Formula & System & Theory & Remark & Result \\
\hline
clean (110) facet of W & HfI4 adsorbed on a full inhibitor layer of bis(dimethylamino)dimethylsilane (bound by SiMe2(NMe2)2 → SiC4H12N* + C2H6N*; 1.3 per nm²), less one molecule per cell,, simulation cell cross-section 1.48 nm² & transition-state theory on optB88-vdW//r2SCAN+rVV10 & not checked against measurements; with estimated vibrations & activation energy for molecular desorption from the Arrhenius equation at 250 °C 3.73 eV; log10 of the rate coefficient for molecular desorption in s⁻¹ at 150 °C -25.7; log10 of the rate coefficient for molecular desorption in s⁻¹ at 250 °C -17.2; log10 of the rate coefficient for molecular desorption in s⁻¹ at 350 °C -11.4 \\
interstitial O at the Si-terminated NiSi2(111)–Ta-terminated WC-type TaN(0001) coincidence boundary & most stable interstitial site, 0.88 nm² per solute atom, 7:12 coincidence of surface unit cells, 10.9° in-plane rotation, strain in TaN of -1% and -1% & r2SCAN & not checked against measurements; an idealized interface, with no sites tried inside the TaN & solute segregation energy from a bulk interstitial position in NiSi2 (negative for binding) -1.94 eV \\